According to PBE, CoAl in R-3m (spins ferromagnetic) has a density of states within about 0.4 eV of the Fermi energy of 0.906 states/eV per atom, a DOS spin polarization near EF of -35.41 % and a largest atomic spin magnetic moment of 0.720 Bohr magnetons.